Compound; Space group; Theory; Result
Al2 Cr1 Mn1 Ti4; P-4m2; DFT-r2SCAN; "density 4.61 g/cm³; energy above competing phases 3 meV/atom; cohesive energy 4.40 eV/atom; states at Fermi level 0.44 per eV per atom"
ZnCrTiSe3S; Imm2; r2SCAN+rVV10; "density 5.09 g/cm³; energy above competing phases 44 meV/atom; cohesive energy 4.14 eV/atom"